{"formula": "MnP-type PdSi", "sg": "Pnma", "case": "(100) surface, ending in Si over 2 Pd", "xc": "r2SCAN", "surface energy γ [J/m²]": 1.65}